C2Ga2Mo3Ti (P3m1) by DFT (r2SCAN) → perceptual lightness L* 75, CIELAB a* (+ red, − green) 0.00, color parameter b* 0.00, C* 0.00
GeTaV (P-62m) by DFT (r2SCAN) → perceptual lightness L* 80, CIELAB a* (+ red, − green) -2, color parameter b* 2, C* 3
Pd2RuY4 (R-3m) by DFT (r2SCAN) → perceptual lightness L* 73, CIELAB a* (+ red, − green) 2, color parameter b* -1, C* 2
InPt4Sn3Y2 (P-4m2) by DFT (r2SCAN) → perceptual lightness L* 72, CIELAB a* (+ red, − green) 2, color parameter b* 5, C* 6
Ag2Mg10Sr (Fmmm) by DFT (r2SCAN) → perceptual lightness L* 91, CIELAB a* (+ red, − green) 0.00, color parameter b* 0.00, C* 0.00
AgBi2In8 (C2/m) by DFT (r2SCAN) → perceptual lightness L* 92, CIELAB a* (+ red, − green) 0.00, color parameter b* 0.00, C* 0.00
Ga3La2PdPt4 (P-4m2) by DFT (r2SCAN) → perceptual lightness L* 76, CIELAB a* (+ red, − green) 6, color parameter b* 3, C* 7
CuInY2 (P4/mmm) by DFT (r2SCAN) → perceptual lightness L* 76, CIELAB a* (+ red, − green) 2, color parameter b* 0.00, C* 2